DFT results

Q: What does r2SCAN meta-GGA give for cubic chromium nitride?
A: The E(VB) − E(VB−1) in the spin channel of the valence-band maximum is 0.00 eV.

Task: estimate the r2SCAN meta-GGA result for F6 K1 Rb2 Yb1 (P21/c).
Answer: E(VB) − E(VB−1) in the spin channel of the valence-band maximum 0.00 eV and ΔE to VB top of opposite spin 0.98 eV

Q: What does r2SCAN+rVV10 give for Cm2PoS2 (P-3m1)?
A: The E(VB) − E(VB−1) in the spin channel of the valence-band maximum is 0.00 eV.

Task: estimate the r2SCAN+U+rVV10 result for Hg1 Mn1 O8 Tc2 (P-3m1).
Answer: E(VB) − E(VB−1) in the spin channel of the valence-band maximum 0.01 eV

Q: What does r2SCAN meta-GGA give for GdSb2O4Cl (P4/mmm)?
A: The E(VB) − E(VB−1) in the spin channel of the valence-band maximum is 0.00 eV.

Q: What does r2SCAN+rVV10 give for PbGd2I2 (P-3m1)?
A: The E(VB) − E(VB−1) in the spin channel of the valence-band maximum is 0.00 eV.

Task: estimate the r2SCAN+U result for Cr1 Nb1 O6 Sr2 (C2/m).
Answer: E(VB) − E(VB−1) in the spin channel of the valence-band maximum 0.28 eV

Q: What does r2SCAN+rVV10 give for C16H22Ce2O14P4 (P-1)?
A: The E(VB) − E(VB−1) in the spin channel of the valence-band maximum is 0.00 eV and the ΔE to VB top of opposite spin is 2.38 eV.

Q: What does r2SCAN meta-GGA give for K1 O6 Rh1 Te1 (P312)?
A: The E(VB) − E(VB−1) in the spin channel of the valence-band maximum is 0.35 eV.

Task: estimate the r2SCAN meta-GGA result for Gd3 Nb1 O7 (Pnma).
Answer: E(VB) − E(VB−1) in the spin channel of the valence-band maximum 0.09 eV

Q: What does r2SCAN meta-GGA give for Mn1 S2 Zn1 (P3m1)?
A: The E(VB) − E(VB−1) in the spin channel of the valence-band maximum is 0.11 eV.

Task: estimate the r2SCAN+rVV10 result for Cl6 Li1 Rb1 Re1 (P-31c).
Answer: E(VB) − E(VB−1) in the spin channel of the valence-band maximum 0.00 eV

Task: estimate the r2SCAN+U result for CeZr2MoO8 (Cmmm).
Answer: E(VB) − E(VB−1) in the spin channel of the valence-band maximum 0.00 eV

Q: What does r2SCAN+U give for Ag1 Co1 F6 Zn1 (Cc)?
A: The E(VB) − E(VB−1) in the spin channel of the valence-band maximum is 0.00 eV.

Q: What does r2SCAN+U+rVV10 give for Ca1 Cl6 Cs2 Mn1 (Fm-3m)?
A: The E(VB) − E(VB−1) in the spin channel of the valence-band maximum is 0.00 eV.

Q: What does r2SCAN meta-GGA give for Cd1 O6 Ru2 (P-31m)?
A: The E(VB) − E(VB−1) in the spin channel of the valence-band maximum is 0.00 eV.